First-principles data

Calculations on substitutional Sn on the As site (site 4 of 4) in In₃GaAs₄ (Pm) (1 in 16) with hybrid DFT (HSE06) yield a theoretical gap between the highest occupied and lowest unoccupied levels of 0.000 eV.

Calculations on substitutional vanadium on the In site in InGaZnO₄ (IGZO) (R3m) (1 in 4) with DD-r²SCANH yield a theoretical gap between the highest occupied and lowest unoccupied levels of 3.570 eV, a net magnetic moment of the simulation cell (spin only) of 2 μB and a largest on-site spin moment of 1.723 μB.

Calculations on half-Heusler LuPtSb (F-43m) with vdW-DF yield a theoretical gap between the highest occupied and lowest unoccupied levels of 0.000 eV.

With DFT (PBEsol), we obtain for substitutional Bi on the Sn site in kesterite BeCu₂SnSe₄ (1 in 4) a theoretical gap between the highest occupied and lowest unoccupied levels of 0.000 eV.

Calculations on substitutional Sb on the Sn site (site 3 of 3) in TiSn₃S₄Se₄ (Pm) (1 in 6) with vdW-DF2 yield a theoretical gap between the highest occupied and lowest unoccupied levels of 0.000 eV.

With WC, we obtain for Mg substituting for In (next to 2 As and 2 Sb) in In3Al3As4Sb2 (P2) (1 in 6) a theoretical gap between the highest occupied and lowest unoccupied levels of 0.000 eV.

Calculations on Ga₄N₃P (Pm) with vdW-DF2 yield a theoretical gap between the highest occupied and lowest unoccupied levels of 0.000 eV.

Calculations on a neutral Sb monovacancy (site 2 of 4) in Ga₈AsSb₇ (Amm2) (32-atom cell) with hybrid DFT (HSE06) yield a theoretical gap between the highest occupied and lowest unoccupied levels of 0.000 eV.